First-principles data

atomic argon (one atom) on freestanding 1L 1H-MoSe<sub>2</sub> with one vacancy in the top Se sublayer was studied in transition-state theory on r²SCAN+rVV10 (remark: not checked against measurements; bonds of the sheet break open; new bonds form within the sheet; rough, by a factor of ten or more; no tunnelling), where its base-10 logarithm of the membrane-crossing rate per opening in s⁻¹ from the gas phase at 1 bar and 25 °C equals -130.3, its log10 A (through-sheet barrier-crossing prefactor A in s⁻¹ per opening, from gas at 1 bar, 25 °C) equals 5.6, its base-10 logarithm of the membrane-crossing rate per opening in s⁻¹ from the gas phase at 1 bar and 400 °C equals -54.4 and its log10 A (through-sheet barrier-crossing prefactor A in s⁻¹ per opening, from gas at 1 bar, 400 °C) equals 5.8.
Within transition-state theory on HSE06-D3(BJ) on r²SCAN+rVV10 geometries, one H2O molecule on free-standing graphene with a four-atom hole (one C and its three neighbours) (remark: not checked against measurements; assumes that the spin changes freely; rough, by a factor of ten or more; no tunnelling) is found to have a base-10 logarithm of the membrane-crossing rate per opening in s⁻¹ from the gas phase at 1 bar and 25 °C of -45.8 and a base-10 logarithm of the membrane-crossing rate per opening in s⁻¹ from the gas phase at 1 bar and 400 °C of -17.6.
atomic phosphorus (one atom) on freestanding 1L 1H-WS<sub>2</sub> with one vacancy in the top S sublayer was studied in transition-state theory on HSE06-D3(BJ) on r²SCAN+rVV10 geometries (remark: not checked against measurements; bonds of the sheet break open; new bonds form within the sheet; a lower path may be missing; the atom probably desorbs more easily than it passes; rough, by a factor of ten or more; no tunnelling), where its log10 of the penetration rate constant in s⁻¹ from the landing site when arriving from above, 25 °C equals -99.9 and its log10 of the penetration rate constant in s⁻¹ from the landing site when arriving from above, 400 °C equals -37.1.
one P atom on free-standing monolayer 1H-WSe<sub>2</sub> with two Se vacancies, one in each face and as close as they can be was studied in transition-state theory on HSE06-D3(BJ) on r²SCAN+rVV10 geometries (remark: not checked against measurements; bonds of the sheet break open; only between two bound sites, not for getting free; leaving the opening costs more; rough, by a factor of ten or more; no tunnelling), where its log10 of the rate constant in s⁻¹ for crossing the barrier through the sheet from the landing site at 25 °C equals -7.9 and its log10 of the rate constant in s⁻¹ for crossing the barrier through the sheet from the landing site at 400 °C equals 3.6.
one Ne atom on free-standing monolayer 1H-MoS2 with two S vacancies, one in each face and as close as they can be was studied in transition-state theory on r²SCAN+rVV10 (remark: not checked against measurements; bonds of the sheet break open; assumes that the spin changes freely; rough, by a factor of ten or more; no tunnelling), where its base-10 logarithm of the membrane-crossing rate per opening in s⁻¹ from the gas phase at 1 bar and 25 °C equals -96.3, its log10 A (through-sheet barrier-crossing prefactor A in s⁻¹ per opening, from gas at 1 bar, 25 °C) equals 5.8, its base-10 logarithm of the membrane-crossing rate per opening in s⁻¹ from the gas phase at 1 bar and 400 °C equals -39.2 and its log10 A (through-sheet barrier-crossing prefactor A in s⁻¹ per opening, from gas at 1 bar, 400 °C) equals 6.0.
a single Se atom on a pristine freestanding 1H-WS<sub>2</sub> monolayer was studied in transition-state theory on RPBE-D3(0) on r²SCAN+rVV10 geometries (remark: not checked against measurements; bonds of the sheet break open; new bonds form within the sheet; the atom probably desorbs more easily than it passes; rough, by a factor of ten or more; no tunnelling), where its log10 of the rate constant in s⁻¹ for crossing the barrier through the sheet from the landing site at 25 °C equals -116.5 and its log10 of the rate constant in s⁻¹ for crossing the barrier through the sheet from the landing site at 400 °C equals -45.1.
Within transition-state theory on rev-vdW-DF2 on r²SCAN+rVV10 geometries, an isolated HF molecule on a perfect, unsupported InSe monolayer (remark: not checked against measurements; bonds of the sheet break open; the molecule splits and forms again on the way; rough, by a factor of ten or more; no tunnelling) is found to have a base-10 logarithm of the membrane-crossing rate per opening in s⁻¹ from the gas phase at 1 bar and 25 °C of -18.5 and a base-10 logarithm of the membrane-crossing rate per opening in s⁻¹ from the gas phase at 1 bar and 400 °C of -5.4.